We ran one-shot HSE06 on r2SCAN+rVV10 orbitals and geometries on a (100)-cut slab of alpha-PbO2-type TiO2 (Pbcn) with 6 cationic layers and vacuum on both sides (1 adsorbed H2O per face per 27 Å² surface unit cell, indices based on a 4.5 × 5.5 × 4.9 Å unit cell) (remark: not checked against measurements; sensitive to the arrangement of H) and found that its ionisation energy change ΔIE from the bare film (bulk band-edge reference, two-face average) is -0.74 eV. When an isolated slab with 6 metal-atom layers built from bulk antipolar Pbca Hf0.5Zr0.5O2 in the (100) orientation (indexing cell: 10.0 × 5.2 × 5.1 Å, cation order: alternating Hf/Zr planes, HCl coverage: 1 per 27 Å² cell on each face) is calculated with r2SCAN+rVV10 (remark: not checked against measurements; the bare film is only metastable; sensitive to the arrangement of H), the ionisation energy change ΔIE from the bare film (bulk band-edge reference, two-face average) is 0.53 eV. We ran HSE06 on r2SCAN+rVV10 geometries on a free-standing (010) slab of polar orthorhombic (Pca21) ZrO2 with 6 cation layers (polar axis: c, adsorbed H2O: 2 per face, cell area: 27 Å²) (remark: not checked against measurements; the bare film is only metastable; sensitive to the arrangement of H) and found that its ionisation energy change ΔIE from the bare film (bulk band-edge reference, two-face average) is -0.41 eV. When a freestanding (101)-oriented tetragonal HfO2 (P42/nmc) thin film with a thickness of 5 cation layers (4 adsorbed H2O per face per 45 Å² surface unit cell, indices based on a 3.6 × 3.6 × 5.2 Å unit cell) is calculated with r2SCAN+rVV10 (remark: not checked against measurements; the bare film is only metastable; it may have no barrier to the lower form; some molecules are loosely bound and turn easily; sensitive to the arrangement of H; only metastable), the ionisation energy change ΔIE from the bare film (bulk band-edge reference, two-face average) is -1.31 eV. When a cubic AlN (110) slab model (rock salt, Fm-3m, 10 cation layers, no substrate) (double-sided adsorption, 5 H2O per side per (2×2) cell of 46 Å²) is calculated with one-shot HSE06 on r2SCAN+rVV10 orbitals and geometries (remark: not checked against measurements; some molecules are loosely bound and turn easily; sensitive to the arrangement of H), the ionisation energy change ΔIE from the bare film (bulk band-edge reference, two-face average) is -2.58 eV.